First-principles data

## a free-standing (110) film of 8 cation layers cut from polar orthorhombic (Pca21) Hf0.5Zr0.5O2, polar axis c, Hf and Zr in alternate planes, at -1.5% biaxial strain, bare
r2SCAN+rVV10 results
remark: not checked against measurements; the k-mesh can miss a band edge
mean IE of the two faces: 5.67 eV
mean of the top- and bottom-surface EAs: 1.75 eV
computed band gap (counting any surface states): 3.92 eV